First-principles data

- wurtzite AlN, biaxial ε∥ = -1.6%, (0001) plane: PBEsol+D3(BJ) wavenumber of the lowest-lying optical phonon at the Brillouin zone centre (negative if imaginary) 226.7 cm^-1
- GeSe, 2D slab: DFT (LDA) wavenumber of the lowest-lying optical phonon at the Brillouin zone centre (negative if imaginary) 194.5 cm^-1
- L12 Pd3Au, biaxial ε∥ = +2%, (110) plane: EAM (force field) wavenumber of the lowest-lying optical phonon at the Brillouin zone centre (negative if imaginary) 102.0 cm^-1
- hexagonal GaNbC2 [P63mc, no. 186]: DFT-PBEsol wavenumber of the lowest-lying optical phonon at the Brillouin zone centre (negative if imaginary) 71.43 cm^-1